First-principles data

r2SCAN+rVV10 gives CHN5O2 in P21 a per-atom electron population of the occupied C(2p) states of 2.1, a centroid of the occupied C 2p PDOS (E$_{VBM}$ = 0) of -4.78 eV, a per-atom electron population of the occupied H(1s) states of 0.5, a centroid of the occupied H 1s PDOS (E$_{VBM}$ = 0) of -8.01 eV, a per-atom electron population of the occupied O(2p) states of 4.3 and a centroid of the occupied O 2p PDOS (E$_{VBM}$ = 0) of -2.37 eV.
r2SCAN+U predicts that CuMnO$_6$W in P4$_2$nm has a ΔE$_{hull}$ of 56 meV atom⁻¹ and a density ρ of 7.15 g cm⁻³.
r2SCAN gives LiBaYO3 in Cmcm a minimum Li–O interatomic distance of 1.89 angstrom, a minimum Y–O interatomic distance of 2.27 angstrom and a minimum Ba–O interatomic distance of 2.76 angstrom.
r2SCAN+rVV10 shifted to the HSE06 gap gives AgC$_4$N$_3$ in Ima2 a RI at 589 nm (along a) of 2.09, a n$_b$(589 nm) of 1.70 and a n (E ∥ c, λ = 589 nm) of 1.98.
r2SCAN predicts that MgNiSi3 in Cmmm (remark: elastically unstable) has an elastic tensor component C$_{11}$ of 224 GPa, an elastic tensor component C$_{12}$ of 92.5 GPa, an elastic tensor component C$_{13}$ of 30.2 GPa, an elastic tensor component C$_{22}$ of 266 GPa, an elastic tensor component C$_{23}$ of 62.9 GPa and an elastic tensor component C$_{33}$ of 182 GPa.
r2SCAN+U gives BaCaF$_7$Mo in P2$_1$/c a Ca quadrupolar coupling magnitude of 1.76 MHz, a position of the highest-frequency peak in the calcium NQR spectrum of 0.360 MHz, an electric field gradient (EFG) V$_{zz}$ at molybdenum nuclei of -3.00 ×10²¹ V/m², a molybdenum electric field gradient (EFG) asymmetry parameter of 0.69, a Mo quadrupolar coupling magnitude of 1.60 MHz and a position of the highest-frequency peak in the molybdenum NQR spectrum of 0.445 MHz.
r2SCAN predicts that BiLaO$_3$ in P2$_1$/m has a ΔE$_{hull}$ of 79 meV atom⁻¹, an E$_{coh}$ per atom of 5.41 eV atom⁻¹, a density ρ of 7.67 g cm⁻³ and a formation energy with SOC of -2.383 eV atom⁻¹.
r2SCAN predicts that CaLa2Sn9 in P4/mmm has an absorption cross section per unit volume of a small sphere in water from 400 to 700 nm of 13 μm²/μm³ and an absorption cross section per unit volume of a small sphere in water from 700 to 1350 nm of 2.3 μm²/μm³.
r2SCAN gives Ga$_2$Pd$_5$Y in Immm an electric field gradient (EFG) V$_{zz}$ at yttrium nuclei of 5.45 ×10²¹ V/m², an yttrium electric field gradient (EFG) asymmetry parameter of 0.94, an electric field gradient (EFG) V$_{zz}$ at gallium nuclei of 5.39 ×10²¹ V/m², a gallium electric field gradient (EFG) asymmetry parameter of 0.43, a Ga quadrupolar coupling magnitude of 22.3 MHz and a position of the highest-frequency peak in the gallium NQR spectrum of 11.5 MHz.
r2SCAN gives Ag$_2$BiSc in P4/mmm an absorption cross section per unit volume of a small sphere in water from 400 to 700 nm of 15 μm²/μm³ and an absorption cross section per unit volume of a small sphere in water from 700 to 1350 nm of 5.5 μm²/μm³.
r2SCAN gives InNi$_2$Y$_2$ in P4/mbm an electric field gradient (EFG) V$_{zz}$ at indium nuclei of 9.14 ×10²¹ V/m², an indium electric field gradient (EFG) asymmetry parameter of 0.00, an In quadrupolar coupling magnitude of 171 MHz and a position of the highest-frequency peak in the indium NQR spectrum of 28.4 MHz.
r2SCAN predicts that Co$_2$Sn$_{13}$ in P$\bar{1}$ has an elastic tensor component C$_{24}$ of 0.3 GPa, an elastic tensor component C$_{25}$ of 9.2 GPa, an elastic tensor component C$_{26}$ of -1.5 GPa, an elastic tensor component C$_{34}$ of -5.2 GPa, an elastic tensor component C$_{35}$ of 10.3 GPa and an elastic tensor component C$_{36}$ of 5.5 GPa.